[DFT-HSE06] tetragonal strontium titanate (space group I4/mcm, #140), Ag_Ti, charge -1, spin 1, about C1 symmetry, nucleus: O with 1 Ti at 1.84 Å, 1 Ag at 2.09 Å and 3 Sr at 2.57 to 2.77 Å, 2.09 Å from the atom with the most spin, mean of 3 alike (remark: some of the distortion may be the host's own): isotropic ¹⁷O hyperfine coupling a = -39.8 MHz, axial ¹⁷O hyperfine coupling b (A∥ = a + 2b) = -12.5 MHz, quadrupole coupling eQVzz/h of ¹⁷O = -3.89 MHz, field-gradient asymmetry η = 0.06, net spin on the atom (in its Voronoi cell) = 0.145 electrons, net s spin on the atom (in its PAW sphere) = 0.010 electrons